Computed values

Crystal, System, Functional, Remark, Peak electron-impact TICS [Å²], Electron energy E_max at peak ionization cross section [eV]
gaseous SiCl3(NEtMe), name: trichloro(ethylmethylamino)silane, binary-encounter-Bethe (BEB) theory on Hartree-Fock orbitals with an ωB97M-V threshold, not checked against measurements, 21.2, 74
gaseous OsOCl2, name: dichlorooxoosmium, binary-encounter-Bethe (BEB) theory on Hartree-Fock orbitals with an ωB97M-V threshold, not checked against measurements; Hartree-Fock's electronic state may differ from DFT's, 11.6, 79
gaseous LaCl2Br, name: bromodichlorolanthanum, binary-encounter-Bethe (BEB) theory on Hartree-Fock orbitals with an ωB97M-V threshold, not checked against measurements; Hartree-Fock's electronic state may differ from DFT's, 15.0, 66
gaseous OsO3, name: osmium trioxide, binary-encounter-Bethe (BEB) theory on Hartree-Fock orbitals with an ωB97M-V threshold, not checked against measurements; Hartree-Fock's electronic state may differ from DFT's, 7.46, 100
gaseous YH2, name: yttrium dihydride, binary-encounter-Bethe (BEB) theory on Hartree-Fock orbitals with an ωB97M-V threshold, not checked against measurements; Hartree-Fock's electronic state may differ from DFT's, 6.99, 47
gaseous RuHF3, name: trifluorohydridoruthenium, binary-encounter-Bethe (BEB) theory on Hartree-Fock orbitals with an ωB97M-V threshold, not checked against measurements; Hartree-Fock's electronic state may differ from DFT's; a ground state's spin is unsure, 7.65, 110
gaseous Rh(chd), "name: (1,3-cyclohexadiene)rhodium", binary-encounter-Bethe (BEB) theory on Hartree-Fock orbitals with an ωB97M-V threshold, not checked against measurements; Hartree-Fock's electronic state may differ from DFT's, 20.8, 74
gaseous MoI, name: molybdenum monoiodide, binary-encounter-Bethe (BEB) theory on Hartree-Fock orbitals with an ωB97M-V threshold, not checked against measurements; its ionization threshold is unsure; Hartree-Fock's electronic state may differ from DFT's, 12.1, 54